First-principles data

A surface Al atom (bonded to 5 O, and to N of the adsorbate; 1.9 Å below the adsorbate-free surface's top heavy atom) beside intact adsorbed benzotriazole on amorphous Al2O3 with 7.2 OH per nm² (coverage 0.90 per nm²) was studied in HSE06 ΔSCF on r2SCAN+rVV10 geometries (remark: its lab check passed, but had no case like this; one small patch, and a learned potential made the glass; the surface is metastable, as it has a lower form; its calibration, in a metal, may not carry over), where its core-level Al 2p3/2 binding energy (from the vacuum level of the adsorbate-free surface, calibrated to one measured line) equals 79.71 eV.